Simulation summary

At the r2SCAN on HSE06 geometries level, Mn on a lattice site in Si (charge -1, spin 2, about Cs symmetry, nucleus: Si with 4 Si at 2.33 to 2.36 Å, 3.94 Å from the atom with the most spin) (remark: may be spin-contaminated; the isotropic part lacks core polarization) shows a ²⁹Si isotropic hf coupling (A_xx + A_yy + A_zz)/3 of -6.99 MHz and a silicon-29 dipolar hyperfine coupling constant (A∥ − A_iso)/2 of -0.74 MHz.